| formula | space group | functional | result | observed |
|---|---|---|---|---|
| GeIr<sub>2</sub>LaSn | P4/nmm | DFT (r2SCAN) | mean net atomic charge of La from Bader analysis 1.65 e; mean net atomic charge of Ir from Bader analysis -1.19 e; mean net atomic charge of Sn from Bader analysis 0.49 e; mean net atomic charge of Ge from Bader analysis 0.24 e | - |
| Ga<sub>2</sub>Ru<sub>2</sub>V<sub>3</sub> | R-3m | DFT (r2SCAN) | shortest V–Ru distance 2.44 Å; shortest Ru–Ga distance 2.59 Å | - |
| CuLaO<sub>6</sub>OsSr | P1 | DFT (r2SCAN) | shortest Os–O distance 1.94 Å; shortest Cu–O distance 1.96 Å; shortest La–O distance 2.40 Å; shortest Sr–O distance 2.49 Å | - |
| H<sub>5</sub>Li<sub>7</sub>N<sub>4</sub> | Pna2<sub>1</sub> | hybrid DFT (HSE06) | computed minimum direct band gap 3.83 eV; computed energy gap including spin-orbit interaction 3.83 eV | - |
| La<sub>6</sub>Mg<sub>5</sub>Sn | Cmmm | DFT (r2SCAN) | number of 5d electrons per lanthanum atom in filled states 2.6; band center ε_5d − E<sub>F</sub> of occupied La states -1.18 eV; number of 4f electrons per lanthanum atom in filled states 0.1; band center ε_4f − E<sub>F</sub> of occupied La states -0.71 eV; number of 5s electrons per tin atom in filled states 1.4; band center ε_5s − E<sub>F</sub> of occupied Sn states -7.14 eV | - |
| Ag<sub>2</sub>F<sub>8</sub>SrZr | Pmmm | DFT (r2SCAN) | computed minimum direct band gap 2.97 eV | - |
| LaCu4Zn | F-43m | DFT (r2SCAN) | V<sub>zz</sub> at the La nucleus 0.00 ×10²¹ V/m²; V<sub>zz</sub> at the Cu nucleus -5.12 ×10²¹ V/m²; Cu quadrupolar asymmetry parameter η<sub>Q</sub> 0.00; magnitude of C<sub>Q</sub>(Cu) 27.3 MHz; highest ν<sub>NQR</sub>(Cu) 13.6 MHz; V<sub>zz</sub> at the Zn nucleus 0.00 ×10²¹ V/m² | - |
| Ni<sub>2</sub>YZn<sub>5</sub> | Immm | DFT (r2SCAN) | R at λ = 450 nm 57 %; R at λ = 550 nm 57 %; R at λ = 633 nm 67 %; R at λ = 650 nm 69 % | - |
| Ba<sub>3</sub>CuO<sub>9</sub>Te<sub>2</sub> | P-3m1 | DFT (r2SCAN) | elastic shear modulus 42.9 GPa; E-modulus 115 GPa; Poisson's ratio σ 0.34; density ρ 6.78 g/cm^3; bulk modulus −V(∂P/∂V) 119 GPa; elastic anisotropy index Aᵁ 2.3 | - |
| CaPt<sub>2</sub>Si | P6<sub>2</sub>22 | DFT (r2SCAN) | 11 component of the elastic stiffness tensor in Voigt notation 173 GPa; 12 component of the elastic stiffness tensor in Voigt notation 106 GPa; 13 component of the elastic stiffness tensor in Voigt notation 119 GPa; 33 component of the elastic stiffness tensor in Voigt notation 155 GPa; 44 component of the elastic stiffness tensor in Voigt notation 57.9 GPa | - |
| LaBi5 | Cmmm | r2SCAN+rVV10 | bare Drude plasma energy 5.28 eV; minimum unscreened plasma energy over polarizations 4.73 eV; energy of the lowest plasmon mode 14.42 eV; localised surface plasmon Q factor (−ε<sub>1</sub>/ε<sub>2</sub>) for 633 nm light 0.61; α<sub>s</sub> (opaque sample) 27 %; visible light transmittance of a 10 nm film 16 % | - |
| gamma-iron(III) oxyhydroxide | Cmc2<sub>1</sub> | r2SCAN+U+rVV10 | elastic shear modulus 51.4 GPa; E-modulus 132 GPa; Poisson's ratio σ 0.28; density ρ 4.01 g/cm^3; bulk modulus −V(∂P/∂V) 89.6 GPa; elastic anisotropy index Aᵁ 2.4 | density 3.96 g/cm³ (lepidocrocite, γ, calculated from X-ray cell); FeO(OH) (goethite, Pnma): bulk modulus 126 GPa (298 K, second-order Birch-Murnaghan fit, K' fixed at 4, diamond anvil cell XRD) |
| Rb2SrCd2O4 | C2/m | DFT (r2SCAN) | computed minimum direct band gap 1.76 eV | - |
| Tl2Ba2CaCu2O8 | I4/mmm | DFT (r2SCAN) | elastic shear modulus 38.0 GPa; E-modulus 100 GPa; Poisson's ratio σ 0.32; density ρ 7.07 g/cm^3; bulk modulus −V(∂P/∂V) 85.9 GPa; elastic anisotropy index Aᵁ 1.2 | density 7.46 g/cm³, bulk modulus 120 GPa (adiabatic) |
| Hf<sub>2</sub>N<sub>4</sub>YZr | Imma | DFT (r2SCAN) | Im ε<sub>inter</sub> at ħω = 0.5 eV 62; Im ε<sub>inter</sub> at ħω = 0.75 eV 20; Im ε<sub>inter</sub> at ħω = 1 eV 10; Im ε<sub>inter</sub> at ħω = 1.25 eV 5.1; Im ε<sub>inter</sub> at ħω = 1.5 eV 2.8; Im ε<sub>inter</sub> at ħω = 2 eV 1.2 | - |
| Ga<sub>3</sub>RhSc<sub>3</sub>Si<sub>2</sub> | P-62m | DFT (r2SCAN) | number of 3d electrons per scandium atom in filled states 1.9; band center ε_3d − E<sub>F</sub> of occupied Sc states -2.43 eV; number of 4d electrons per rhodium atom in filled states 8.4; band center ε_4d − E<sub>F</sub> of occupied Rh states -3.08 eV; number of 4s electrons per gallium atom in filled states 1.0; band center ε_4s − E<sub>F</sub> of occupied Ga states -7.59 eV | - |
| Ga7AlSb8 | F-43m | r2SCAN+rVV10 | average volume per atom 28.5 A^3/atom | - |
| PtGaS | P21 | r2SCAN + spin-orbit coupling | spin splitting of the valence band 66 meV; conduction-band spin splitting Δ<sub>c</sub> 90 meV | - |
| Rb2TcI5Br | I4mm | r2SCAN+rVV10 | number of 4p electrons per bromine atom in filled states 5.4; DOS-weighted average of E − E<sub>VBM</sub> over occupied Br 4p states -2.25 eV | - |
| NaTCM | P-1 | DFT (r2SCAN) | 45 component of the elastic stiffness tensor in Voigt notation 1.7 GPa; 46 component of the elastic stiffness tensor in Voigt notation 1.8 GPa; 56 component of the elastic stiffness tensor in Voigt notation -2.0 GPa | - |
| cobalt monosilicide | P2<sub>1</sub>/c | DFT (r2SCAN) | R at λ = 450 nm 44 %; R at λ = 550 nm 47 %; R at λ = 633 nm 48 %; R at λ = 650 nm 48 % | - |
| BaO<sub>6</sub>Sr<sub>5</sub> | C2/m | DFT (r2SCAN) | 46 component of the elastic stiffness tensor in Voigt notation 4.9 GPa | - |
| In<sub>2</sub>MgY<sub>4</sub> | R-3m | DFT (r2SCAN) | ρλ product along the least favorable axis 80.8 ×10⁻¹⁶ Ω m² | - |
| Ba2HfF8 | Cm | DFT (r2SCAN) | average volume per atom 15.4 A^3/atom | - |